Calculated properties

PtAgAu6 (P4/mmm) by DFT-r2SCAN => compression modulus 159 GPa
Ta-V-Rh compound Ta₅VRh₂ (P4̄m2) by DFT-r2SCAN => compression modulus 236 GPa
Ba-Sr-Ni compound BaSrNi₃ (P3m1) by r²SCAN+rVV10 => compression modulus 37 GPa
Lu3TaO7 (P-1) by DFT-r2SCAN => compression modulus 173 GPa
indium tin oxide In₄Sn₃O₁₂ (P1) by DFT-r2SCAN => compression modulus 183 GPa
AgPd(IO₃)₃ (P1̄) by DFT-r2SCAN => compression modulus 27 GPa
magnesium niobium oxide Mg₃Nb₂O₈ (Cmce) by DFT-r2SCAN => compression modulus 110 GPa
magnesium gallium germanide Mg₄GaGe₃ (Pmm2) by DFT-r2SCAN => compression modulus 60 GPa
La₂BiSbTe₂ (P4̄m2) by r²SCAN+rVV10 => compression modulus 58 GPa
ScCoGa4 (Cmcm) by DFT-r2SCAN => compression modulus 106 GPa
ordered Sr₀.₅Ca₀.₅Ga₂ (Imm2) by DFT-r2SCAN => compression modulus 51 GPa
Nb-Pd compound Nb₄Pd (Fmmm) by DFT-r2SCAN => compression modulus 183 GPa
LaRhPdP2 (P4/nmm) by DFT-r2SCAN => compression modulus 143 GPa
strontium phosphide SrP (P6̄2m) by r²SCAN+rVV10 => compression modulus 50 GPa
calcium nickel arsenide CaNi₂As₂ (I4/mmm) by DFT-r2SCAN => compression modulus 94 GPa
Ta-Nb-Mo compound TaNb₆Mo₅ (Cmmm) by DFT-r2SCAN => compression modulus 218 GPa